First-principles data

compound; space group; theory; remark; result
VGaMn3Se8; R3m; Boltzmann equation in r2SCAN; "without scattering by electrons or spins; metallic, and in good metals electrons carry most of the heat; the lattice part leaves out scattering by electrons, so may be too high"; "κ_L,max/κ_L,min at 300 K (r2SCAN, BTE) 1.02; minimum over directions of the lattice thermal conductivity κ_l at 300 K from r2SCAN Boltzmann transport 1.83 W/(m·K); κ_l,avg at T = 300 K (r²SCAN) 1.86 W/(m·K)"
In2CuAsTe2; I-4m2; Boltzmann equation in r2SCAN+rVV10; -; "κ_L,max/κ_L,min at 300 K (r2SCAN, BTE) 1.50; minimum over directions of the lattice thermal conductivity κ_l at 300 K from r2SCAN Boltzmann transport 6.48 W/(m·K); mode-averaged phonon linewidth normalized by frequency at 300 K in r2SCAN with van der Waals corrections 1.4 %; mean κ_lat at T = 300 K obtained by solving the phonon Boltzmann equation with r2SCAN force constants 8.65 W/(m·K)"
ordered CdSn0.5Si0.5P2; I-4; Boltzmann equation in r2SCAN+rVV10; -; "κ_L,max/κ_L,min at 300 K (r2SCAN, BTE) 1.19; minimum over directions of the lattice thermal conductivity κ_l at 300 K from r2SCAN Boltzmann transport 10.72 W/(m·K); mode-averaged phonon linewidth normalized by frequency at 300 K in r2SCAN with van der Waals corrections 1.0 %; mean κ_lat at T = 300 K obtained by solving the phonon Boltzmann equation with r2SCAN force constants 12.04 W/(m·K)"
AlLa2Te; Cmcm; Boltzmann equation in r2SCAN; "without scattering by electrons or spins; metallic, and in good metals electrons carry most of the heat; the lattice part leaves out scattering by electrons, so may be too high"; "κ_L,max/κ_L,min at 300 K (r2SCAN, BTE) 3.49; minimum over directions of the lattice thermal conductivity κ_l at 300 K from r2SCAN Boltzmann transport 2.89 W/(m·K); mean κ_lat at T = 300 K obtained by solving the phonon Boltzmann equation with r2SCAN force constants 7.48 W/(m·K)"
SnHgCu2Se3S; Cm; Boltzmann equation in r2SCAN+rVV10; without scattering by electrons; "κ_L,max/κ_L,min at 300 K (r2SCAN, BTE) 1.31; minimum over directions of the lattice thermal conductivity κ_l at 300 K from r2SCAN Boltzmann transport 1.26 W/(m·K); mean κ_lat at T = 300 K obtained by solving the phonon Boltzmann equation with r2SCAN force constants 1.49 W/(m·K)"
NbP; I41md; Boltzmann equation in r2SCAN; "without scattering by electrons; metallic, and in good metals electrons carry most of the heat; the lattice part leaves out scattering by electrons, so may be too high"; "κ_L,max/κ_L,min at 300 K (r2SCAN, BTE) 1.49; minimum over directions of the lattice thermal conductivity κ_l at 300 K from r2SCAN Boltzmann transport 38.80 W/(m·K); κ_l,avg at T = 300 K (r²SCAN) 51.4 W/(m·K)"
Ba3Ta2O7; I4/mmm; Boltzmann equation in r2SCAN; "without scattering by electrons; metallic, and in good metals electrons carry most of the heat; the lattice part leaves out scattering by electrons, so may be too high"; "κ_L,max/κ_L,min at 300 K (r2SCAN, BTE) 2.45; minimum over directions of the lattice thermal conductivity κ_l at 300 K from r2SCAN Boltzmann transport 3.79 W/(m·K); κ_l,avg at T = 300 K (r²SCAN) 7.46 W/(m·K)"
ordered HgGeAs0.5P1.5; C2; Boltzmann equation in r2SCAN; without scattering by electrons; "κ_L,max/κ_L,min at 300 K (r2SCAN, BTE) 1.11; minimum over directions of the lattice thermal conductivity κ_l at 300 K from r2SCAN Boltzmann transport 1.85 W/(m·K); κ_l,avg at T = 300 K (r²SCAN) 1.96 W/(m·K)"
VCa5O6; C2/m; Boltzmann equation in r2SCAN; without scattering by spins; "κ_L,max/κ_L,min at 300 K (r2SCAN, BTE) 1.16; minimum over directions of the lattice thermal conductivity κ_l at 300 K from r2SCAN Boltzmann transport 16.04 W/(m·K); κ_l,avg at T = 300 K (r²SCAN) 17.13 W/(m·K)"
Ga5As3Te3; Pmm2; Boltzmann equation in r2SCAN; without scattering by electrons; "κ_L,max/κ_L,min at 300 K (r2SCAN, BTE) 2.43; minimum over directions of the lattice thermal conductivity κ_l at 300 K from r2SCAN Boltzmann transport 4.34 W/(m·K); mean κ_lat at T = 300 K obtained by solving the phonon Boltzmann equation with r2SCAN force constants 6.69 W/(m·K)"
Mg2CdSe3; Cc; Boltzmann equation in r2SCAN; -; "κ_L,max/κ_L,min at 300 K (r2SCAN, BTE) 1.17; minimum over directions of the lattice thermal conductivity κ_l at 300 K from r2SCAN Boltzmann transport 5.53 W/(m·K); r2SCAN BTE mode-averaged phonon linewidth normalized by frequency at 300 K 0.95 %; κ_l,avg at T = 300 K (r²SCAN) 5.9 W/(m·K)"
InSn2Sb; I-42d; Boltzmann equation in r2SCAN+rVV10; "without scattering by electrons; metallic, and in good metals electrons carry most of the heat; the lattice part leaves out scattering by electrons, so may be too high"; "κ_L,max/κ_L,min at 300 K (r2SCAN, BTE) 1.05; minimum over directions of the lattice thermal conductivity κ_l at 300 K from r2SCAN Boltzmann transport 8.02 W/(m·K); mean κ_lat at T = 300 K obtained by solving the phonon Boltzmann equation with r2SCAN force constants 8.29 W/(m·K)"
ordered Cd0.8Zn0.2Te; R3m; Boltzmann equation in r2SCAN; -; "κ_L,max/κ_L,min at 300 K (r2SCAN, BTE) 1.04; minimum over directions of the lattice thermal conductivity κ_l at 300 K from r2SCAN Boltzmann transport 3.85 W/(m·K); mean relative phonon linewidth at 300 K (r2SCAN) 2.3 %; mean κ_lat at T = 300 K obtained by solving the phonon Boltzmann equation with r2SCAN force constants 3.96 W/(m·K)"
pseudobrookite TiFe2O5; -; Boltzmann equation in r2SCAN; without scattering by spins; "κ_L,max/κ_L,min at 300 K (r2SCAN, BTE) 1.31; lowest directional κ_L at 300 K (r2SCAN) 6.81 W/(m·K); mean κ_lat at T = 300 K obtained by solving the phonon Boltzmann equation with r2SCAN force constants 7.83 W/(m·K)"
GaY3S2; Immm; Boltzmann equation in r2SCAN; "without scattering by electrons; metallic, and in good metals electrons carry most of the heat; the lattice part leaves out scattering by electrons, so may be too high"; "κ_L,max/κ_L,min at 300 K (r2SCAN, BTE) 1.74; minimum over directions of the lattice thermal conductivity κ_l at 300 K from r2SCAN Boltzmann transport 10.60 W/(m·K); κ_l,avg at T = 300 K (r²SCAN) 13.8 W/(m·K)"
Mg6Se5S; C2/m; Boltzmann equation in r2SCAN; -; "κ_L,max/κ_L,min at 300 K (r2SCAN, BTE) 1.33; minimum over directions of the lattice thermal conductivity κ_l at 300 K from r2SCAN Boltzmann transport 4.13 W/(m·K); mean relative phonon linewidth at 300 K (r2SCAN) 3.2 %; mean κ_lat at T = 300 K obtained by solving the phonon Boltzmann equation with r2SCAN force constants 4.80 W/(m·K)"